{"formula": "Y₃CBi", "sg": "P4/mbm", "case": "(100) face, 6.9 Å slab", "xc": "r2SCAN meta-GGA", "surface energy σ [J/m2]": 1.0}